With a collision-limit estimate on ωB97M-V//PBE0-D3(BJ), we obtain for the gas-phase reaction Sn(NiPr2)4 → Sn(NiPr2)3 + NiPr2 (remark: not checked against measurements) a log₁₀ of the upper-bound high-pressure-limit rate coefficient in s⁻¹ at 200 °C of -0.6, a log₁₀ of the upper-bound high-pressure-limit rate coefficient in s⁻¹ at 300 °C of 3.3 and a log₁₀ of the upper-bound high-pressure-limit rate coefficient in s⁻¹ at 400 °C of 6.0.
With a collision-limit estimate on ωB97M(2)//PBE0-D3(BJ), we obtain for the gas-phase reaction Hf(OMe)3(SH) → Hf(OMe)3 + SH (remark: not checked against measurements) a log₁₀ of the upper-bound high-pressure-limit rate coefficient in s⁻¹ at 200 °C of -24.8, a log₁₀ of the upper-bound high-pressure-limit rate coefficient in s⁻¹ at 300 °C of -17.1 and a log₁₀ of the upper-bound high-pressure-limit rate coefficient in s⁻¹ at 400 °C of -11.7.
Calculations on the gas-phase reaction SiMe3Et → SiMe3 + Et with a collision-limit estimate on PBE0-D3(BJ) (remark: not checked against measurements) yield a log₁₀ of the upper-bound high-pressure-limit rate coefficient in s⁻¹ at 200 °C of -19.0, a log₁₀ of the upper-bound high-pressure-limit rate coefficient in s⁻¹ at 300 °C of -12.3 and a log₁₀ of the upper-bound high-pressure-limit rate coefficient in s⁻¹ at 400 °C of -7.5.
With a collision-limit estimate on ωB97M-V//PBE0-D3(BJ), we obtain for the gas-phase reaction Si(allyl)Me3 → SiMe3 + allyl (remark: not checked against measurements) a log₁₀ of the upper-bound high-pressure-limit rate coefficient in s⁻¹ at 200 °C of -17.4, a log₁₀ of the upper-bound high-pressure-limit rate coefficient in s⁻¹ at 300 °C of -11.1 and a log₁₀ of the upper-bound high-pressure-limit rate coefficient in s⁻¹ at 400 °C of -6.6.
Calculations on the gas-phase reaction OsCp2 → OsCp + Cp with a collision-limit estimate on ωB97M(2)//PBE0-D3(BJ) (remark: not checked against measurements) yield a log₁₀ of the upper-bound high-pressure-limit rate coefficient in s⁻¹ at 200 °C of -52.7, a log₁₀ of the upper-bound high-pressure-limit rate coefficient in s⁻¹ at 300 °C of -39.6 and a log₁₀ of the upper-bound high-pressure-limit rate coefficient in s⁻¹ at 400 °C of -30.5.
With a collision-limit estimate on r2SCAN-D4//PBE0-D3(BJ), we obtain for the gas-phase reaction InMe2I → InMe2 + I (remark: not checked against measurements) a log₁₀ of the upper-bound high-pressure-limit rate coefficient in s⁻¹ at 200 °C of -16.6, a log₁₀ of the upper-bound high-pressure-limit rate coefficient in s⁻¹ at 300 °C of -10.8 and a log₁₀ of the upper-bound high-pressure-limit rate coefficient in s⁻¹ at 400 °C of -6.7.
With a collision-limit estimate on r2SCAN-D4//PBE0-D3(BJ), we obtain for the gas-phase reaction BMe2(acac) → BMe(acac) + Me (acac: acetylacetonato) (remark: not checked against measurements) a log₁₀ of the upper-bound high-pressure-limit rate coefficient in s⁻¹ at 200 °C of -3.7, a log₁₀ of the upper-bound high-pressure-limit rate coefficient in s⁻¹ at 300 °C of 0.2 and a log₁₀ of the upper-bound high-pressure-limit rate coefficient in s⁻¹ at 400 °C of 2.9.
Calculations on the gas-phase reaction GaCl3(NHMe2) → GaCl3 + HNMe2 with a collision-limit estimate on ωB97M-V//PBE0-D3(BJ) (remark: not checked against measurements) yield a log₁₀ of the upper-bound high-pressure-limit rate coefficient in s⁻¹ at 200 °C of 1.2, a log₁₀ of the upper-bound high-pressure-limit rate coefficient in s⁻¹ at 300 °C of 4.2 and a log₁₀ of the upper-bound high-pressure-limit rate coefficient in s⁻¹ at 400 °C of 6.3.